DFT results

Task: estimate the transition-state theory on optB88-vdW//r2SCAN+rVV10 (no better than guessing on published processes) result for the initial uptake of MoCl5 after the inhibitor benzenethiol (100 Pa; a full layer wherever it stays) on bare Mo(110) vs. amorphous Si3N4 (4.3 nm⁻² NH2, 4.3 nm⁻² NH) (precursor supplied at 10 Pa) (remark: r2SCAN+rVV10 missed its lab check on sticking probabilities; first steps on ideal surfaces, not a film's selectivity; one patch of a glass that a learned potential made; the slab has a lower form; this approach missed its lab check on selectivity; uptake on Mo(110) may be too high; uptake on Si3N4 may be too high).
Answer: base-10 logarithm of the uptake rate on Mo(110) relative to Si3N4 at 250 °C 0.0